DFT results

## Sr2Ca2Ag15 (No. 166)
DFT-r2SCAN results
average Bader charge of Sr: 1.40 e
average Bader charge of Ca: 1.31 e
average Bader charge of Ag: -0.36 e

## Tl3PaPu2Te6 (No. 12)
r2SCAN+rVV10 results
average Bader charge of Tl: 0.49 e
average Bader charge of Pa: 1.86 e
average Bader charge of Pu: 1.50 e
average Bader charge of Te: -1.05 e

## Sr6IrAu2 (No. 58)
DFT-r2SCAN results
average Bader charge of Sr: 1.08 e
average Bader charge of Ir: -2.61 e
average Bader charge of Au: -1.95 e

## Sc4BiPTe2 (P2/m)
DFT-r2SCAN results
average Bader charge of Sc: 1.59 e
average Bader charge of Bi: -1.57 e
average Bader charge of P: -2.05 e
average Bader charge of Te: -1.36 e

## Sc3Ru2Si3 (No. 63)
DFT-r2SCAN results
average Bader charge of Sc: 1.58 e
average Bader charge of Ru: -1.49 e
average Bader charge of Si: -0.58 e

## Nd4Ge3S12 (No. 161)
DFT-r2SCAN results
average Bader charge of Nd: 2.01 e
average Bader charge of Ge: 1.44 e
average Bader charge of S: -1.03 e

## AuCd3 (No. 185)
DFT-r2SCAN results
average Bader charge of Au: -0.88 e
average Bader charge of Cd: 0.29 e

## Sc2Pd6B (No. 123)
DFT-r2SCAN results
average Bader charge of Sc: 1.70 e
average Bader charge of Pd: -0.59 e
average Bader charge of B: 0.16 e

## K2MnInBr6 (No. 2)
r2SCAN+U+rVV10 results
average Bader charge of K: 0.85 e
average Bader charge of Mn: 1.34 e
average Bader charge of In: 1.13 e
average Bader charge of Br: -0.70 e

## Ba6Bi2Al12O27 (No. 146)
DFT-r2SCAN results
average Bader charge of Ba: 1.63 e
average Bader charge of Bi: 1.84 e
average Bader charge of Al: 2.56 e
average Bader charge of O: -1.64 e

## ScZn3 (No. 63)
DFT-r2SCAN results
average Bader charge of Sc: 1.54 e
average Bader charge of Zn: -0.51 e

## Ca2Pt4ZnAl3 (P-4m2)
DFT-r2SCAN results
average Bader charge of Ca: 1.45 e
average Bader charge of Pt: -2.20 e
average Bader charge of Zn: 0.32 e
average Bader charge of Al: 1.86 e

## K4CoMo4O15 (No. 2)
r2SCAN+U results
average Bader charge of K: 0.88 e
average Bader charge of Co: 1.49 e
average Bader charge of Mo: 2.76 e
average Bader charge of O: -1.07 e

## FePd8Ag2 (No. 12)
DFT-r2SCAN results
average Bader charge of Fe: 0.89 e
average Bader charge of Pd: -0.14 e
average Bader charge of Ag: 0.12 e

## CsPt(HF2)F4 (No. 5)
DFT-r2SCAN results
average Bader charge of Cs: 0.96 e
average Bader charge of Pt: 2.01 e
average Bader charge of H: 0.74 e
average Bader charge of F: -0.62 e

## Li4ZnBr6 (No. 9)
r2SCAN+rVV10 results
average Bader charge of Li: 0.91 e
average Bader charge of Zn: 1.00 e
average Bader charge of Br: -0.77 e

## CdTaO3F (No. 11)
DFT-r2SCAN results
average Bader charge of Cd: 1.43 e
average Bader charge of Ta: 2.99 e
average Bader charge of O: -1.21 e
average Bader charge of F: -0.78 e

## Mn3Pa2O8 (No. 12)
r2SCAN+U results
average Bader charge of Mn: 1.55 e
average Bader charge of Pa: 2.94 e
average Bader charge of O: -1.32 e

## Ba2Rh3AgBi4 (No. 115)
r2SCAN+rVV10 results
average Bader charge of Ba: 1.26 e
average Bader charge of Rh: -0.70 e
average Bader charge of Ag: -0.24 e
average Bader charge of Bi: -0.04 e

## (CNS3Br)(AsF6) (No. 2)
r2SCAN+rVV10 results
average Bader charge of C: 0.61 e
average Bader charge of As: 3.26 e
average Bader charge of N: -1.37 e
average Bader charge of S: 0.51 e
average Bader charge of Br: 0.20 e
average Bader charge of F: -0.70 e

## LaMgSi (No. 62)
DFT-r2SCAN results
average Bader charge of La: 1.24 e
average Bader charge of Mg: 1.38 e
average Bader charge of Si: -2.62 e

## Sc3Zr2 (No. 15)
DFT-r2SCAN results
average Bader charge of Sc: 1.00 e
average Bader charge of Zr: -1.51 e

## CaPtP (No. 187)
DFT-r2SCAN results
average Bader charge of Ca: 1.47 e
average Bader charge of Pt: -0.94 e
average Bader charge of P: -0.53 e

## Hf4SnS8 (R-3m)
DFT-r2SCAN results
average Bader charge of Hf: 2.10 e
average Bader charge of Sn: 1.29 e
average Bader charge of S: -1.21 e

## KVPS5 (No. 12)
r2SCAN+rVV10 results
average Bader charge of K: 0.84 e
average Bader charge of V: 1.59 e
average Bader charge of P: 1.68 e
average Bader charge of S: -0.82 e

## YSc3Al8 (P3m1)
DFT-r2SCAN results
average Bader charge of Y: 1.37 e
average Bader charge of Sc: 1.36 e
average Bader charge of Al: -0.68 e

## Sr(ClO4)2·4H2O (No. 2)
r2SCAN+rVV10 results
average Bader charge of Sr: 1.74 e
average Bader charge of H: 0.63 e
average Bader charge of Cl: 3.36 e
average Bader charge of O: -1.12 e

## TiFeRh6 (No. 123)
DFT-r2SCAN results
average Bader charge of Ti: 1.56 e
average Bader charge of Fe: 0.78 e
average Bader charge of Rh: -0.39 e

## YPdAs2 (No. 139)
DFT-r2SCAN results
average Bader charge of Y: 1.77 e
average Bader charge of Pd: -0.32 e
average Bader charge of As: -0.72 e

## Cu2AuZn3 (No. 65)
DFT-r2SCAN results
average Bader charge of Cu: -0.06 e
average Bader charge of Au: -0.81 e
average Bader charge of Zn: 0.31 e

## Fe2AuAl (P4mm)
DFT-r2SCAN results
average Bader charge of Fe: -0.13 e
average Bader charge of Au: -1.36 e
average Bader charge of Al: 1.61 e

## NbIn (No. 11)
DFT-r2SCAN results
average Bader charge of Nb: 0.35 e
average Bader charge of In: -0.35 e